Simulation summary

compound  symmetry  system  method  remark  result
AgCuInGaTe4  I-4  hole carriers  r²SCAN with spin–orbit coupling  The undoped crystal's own electrons and holes change the coefficient by 10 μV/K or more up to 10¹⁸ per cm³ at 600 K and up to 10¹⁹ at 900 K, and the second set's often at heavier doping and lower temperature too. Those values, of which some even have their sign reversed, hang on the gap, and on giving electrons and holes the same relaxation time. r2SCAN usually makes a gap too narrow. HSE06 gives these bands a gap of 0.90 eV  Seebeck coefficient at 600 K (doping 1e+18 per cm³) 466 μV/K; Seebeck coefficient at 600 K (doping 1e+19 per cm³) 344 μV/K; Seebeck coefficient at 600 K (doping 1e+20 per cm³) 169 μV/K; Seebeck coefficient at 600 K (doping 1e+21 per cm³) 65 μV/K
CaPdIn  Pnma  -  DFT-r2SCAN  -  superconducting temperature at other mu star (0.10) 0.00 K; superconducting temperature at other mu star (0.16) 0.00 K